At the r2SCAN+rVV10 level, tetragonal CuAl2(211) deposited on orthorhombic InPO4(112) (remark: this method failed a lab check: work of separation) shows a work of separation (WoS) of 1.54 J/m^2.

According to r2SCAN+rVV10, cubic ZnSe(110) deposited on stannite Cu2CdSnTe4(101) has a work of separation (WoS) of 0.42 J/m^2, a minimum distance across the interface d_min of 2.63 angstrom and an interfacial dipole energy of 0.28 eV.

According to r2SCAN+rVV10, orthorhombic PbBr2(001) deposited on orthorhombic InS(010) has a work of separation (WoS) of 0.36 J/m^2, a minimum distance across the interface d_min of 2.79 angstrom and an interfacial dipole energy of -1.38 eV.

According to r2SCAN+rVV10, delafossite PtCoO2(0001) deposited on cubic LaRu2(111) has a work of separation (WoS) of 4.38 J/m^2, a minimum distance across the interface d_min of 2.58 angstrom and a Φ(PtCoO2) − Φ(LaRu2) of 2.83 eV.

At the r2SCAN+rVV10 level, orthorhombic InVO4(010) deposited on rhombohedral MgAl2Se4(0001) shows a work of separation (WoS) of 0.22 J/m^2, a minimum distance across the interface d_min of 2.99 angstrom and an interfacial dipole energy of 0.64 eV.

According to r2SCAN+rVV10, Fd-3m HfMo2(111) on P63/mmc Ta2GaC(0001) has a work of separation (WoS) of 6.24 J/m^2, a minimum distance across the interface d_min of 2.80 angstrom and a Φ(HfMo2) − Φ(Ta2GaC) of -0.34 eV.

According to r2SCAN+rVV10, Al(001) on CoSi2(111) (fluorite structure) (remark: this method failed its lab check) has an interfacial cleavage energy of 2.42 J/m^2, a min(W_sep, 2γ_metal) of 2.39 J/m^2 and a wetting angle of 0 deg.

According to r2SCAN+rVV10, rhombohedral NaInS2(10-14) deposited on rhombohedral Bi2GeTe4(0001) has a work of separation (WoS) of 0.30 J/m^2, a minimum distance across the interface d_min of 3.32 angstrom and an interfacial dipole energy of 0.16 eV.

According to r2SCAN+rVV10, orthorhombic LaFeO3(001) deposited on hexagonal CaP(10-10) has a work of separation (WoS) of 2.10 J/m^2, a minimum distance across the interface d_min of 2.21 angstrom and an interfacial dipole energy of 1.00 eV.

At the r2SCAN+rVV10 level, Cmcm YGe3(001) on Fm-3m SrF2(111) (remark: this method failed a lab check: work of separation) shows a work of separation (WoS) of 0.69 J/m^2.

At the r2SCAN+rVV10 level, rhombohedral CaPtF6(01-12) deposited on tetragonal Ga2AsP(100) [zincblende (110)] shows a work of separation (WoS) of 0.48 J/m^2, a minimum distance across the interface d_min of 2.11 angstrom and an interfacial dipole energy of -0.31 eV.

At the r2SCAN+rVV10 level, I4/m Ga2Te5(101) on Fm-3m Ar(111) shows a work of separation (WoS) of 0.09 J/m^2, a minimum distance across the interface d_min of 3.76 angstrom and an interfacial dipole energy of 0.15 eV.

According to r2SCAN+rVV10, Ag(111)/TaN-terminated Ta2N(−12−11) has an interfacial cleavage energy of 2.51 J/m^2, a min(W_sep, 2γ_metal) of 2.48 J/m^2, a wetting angle of 0 deg and an interfacial separation of 2.36 angstrom.

According to r2SCAN+rVV10, C2/m CuAl(11-2) on I-42d AgInS2(101) (remark: this method failed a lab check: work of separation) has a work of separation (WoS) of 1.39 J/m^2.

At the r2SCAN+rVV10 level, C2/c SrGa4O7(100) on Pnnm RuAs2(010) shows a work of separation (WoS) of 1.38 J/m^2, a minimum distance across the interface d_min of 1.90 angstrom and an interfacial dipole energy of 0.15 eV.

At the r2SCAN+rVV10 level, I4/mmm SrGa4(101) on P-421c Pd4Se(100) shows a work of separation (WoS) of 3.48 J/m^2, a minimum distance across the interface d_min of 2.40 angstrom and a Φ(SrGa4) − Φ(Pd4Se) of -0.63 eV.

According to r2SCAN+rVV10, cubic Dy2O3(110) deposited on cubic HfO2(110) has a work of separation (WoS) of 3.40 J/m^2, a minimum distance across the interface d_min of 2.08 angstrom and an interfacial dipole energy of -1.19 eV.

According to r2SCAN+rVV10, L12 CuAu3(100) deposited on monoclinic TiO(20-1) has a work of separation (WoS) of 2.53 J/m^2, a minimum distance across the interface d_min of 2.48 angstrom and a Φ(CuAu3) − Φ(TiO) of 2.14 eV.

According to r2SCAN+rVV10, hexagonal Re(0001) deposited on bcc Ta(110) has a work of separation (WoS) of 5.65 J/m^2, a minimum distance across the interface d_min of 2.58 angstrom and a Φ(Re) − Φ(Ta) of 0.22 eV.

At the r2SCAN+rVV10 level, rhombohedral Ba3As2O8(01-12) deposited on orthorhombic MoO3(100) shows a work of separation (WoS) of 0.31 J/m^2, a minimum distance across the interface d_min of 2.61 angstrom and an interfacial dipole energy of -0.95 eV.

At the r2SCAN+rVV10 level, antiperovskite Sr3BiN(110) deposited on post-perovskite CaPtO3(110) shows a work of separation (WoS) of 2.31 J/m^2, a minimum distance across the interface d_min of 2.26 angstrom and an interfacial dipole energy of -3.91 eV.

According to r2SCAN+rVV10, tetragonal AlInP2(001) [zincblende (100)] deposited on orthorhombic GeSe(001) has a work of separation (WoS) of 0.78 J/m^2, a minimum distance across the interface d_min of 2.31 angstrom and an interfacial dipole energy of -0.17 eV.

At the r2SCAN+rVV10 level, cubic Sc2O3(100) deposited on cubic CsHgF3(100) shows a work of separation (WoS) of 1.96 J/m^2, a minimum distance across the interface d_min of 1.95 angstrom and an interfacial dipole energy of -0.41 eV.

According to r2SCAN+rVV10, Au(001)/Li2CO3(001) (remark: this method failed a lab check: a work of adhesion's change between two substrates) has an interfacial cleavage energy of 0.43 J/m^2, a min(W_sep, 2γ_metal) of 0.43 J/m^2 and a wetting angle of 134 deg.